Simulation summary

alpha-quartz SiO2 (P3221), Sn on Si's site next to a vacancy of O, in its lowest form at each charge by r²SCAN (remark: the supercell may bias an open shell's anisotropy; not checked against measurements) -> strain derivative of the defect formation energy, dE_f/dε, for biaxial tension in the (001) plane, q = -1, EF at the VBM -48 meV/%, dE_f/dε for uniaxial stress ∥ [100] (ε > 0 in tension, q = -1, EF = E_VBM, min. over orientations) -39 meV/%, strain coefficient of the formation energy (tension positive) for uniaxial loading along [100] with free lateral relaxation, most positive over orientations, charge -1, Fermi level at EV -7 meV/%
corundum (Al₂O₃), Mg_{Al}-Hf_{Al} complex, in its lowest form at each charge by HSEsol (remark: the supercell may bias an open shell's anisotropy; not checked against measurements) -> strain derivative of the defect formation energy, dE_f/dε, for biaxial tension in the (001) plane, q = -1, EF at the VBM -601 meV/%, first derivative of the defect formation energy with respect to tensile strain, [100] uniaxial stress, q = -1, Fermi level pinned at the top of the valence band -212 meV/%